{"compound": "ordered Ga0.5Al1.5O3", "space_group": "Cm", "system": "phosphorus-on-oxygen substitution (site 1 of 6), 1/18 substitution", "method": "DFT (PBE)", "net spin magnetization integrated over the cell [μB]": 1, "largest on-site spin moment [μB]": 0.276}
{"compound": "ordered SnS1.5Se0.5", "space_group": "Imm2", "system": "phosphorus-on-selenium substitution, 1/4 substitution", "method": "DFT-LDA", "remark": "doubtful", "net spin magnetization integrated over the cell [μB]": 0.268, "largest on-site spin moment [μB]": 0.044}
{"compound": "ordered Ge0.25Si0.75O2", "space_group": "Immm", "system": "bismuth-on-germanium substitution, 1/4 substitution", "method": "r2SCAN meta-GGA", "remark": "doubtful", "net spin magnetization integrated over the cell [μB]": 1}
{"compound": "CdNiTi2O6", "space_group": "R3", "system": "bismuth-on-cadmium substitution, 1/4 substitution", "method": "DFT (PBE)", "net spin magnetization integrated over the cell [μB]": 7.001, "largest on-site spin moment [μB]": 1.466}